Calculated properties

Task: estimate the PBE result for the (0001) facet of quartz-type GeO$_2$ (7.7 Å film).
Answer: calculated E$_{gap}$ 2.54 eV
In experiments on bulk GeO2 (hexagonal, quartz type, P3121), the band gap is 6.6 eV.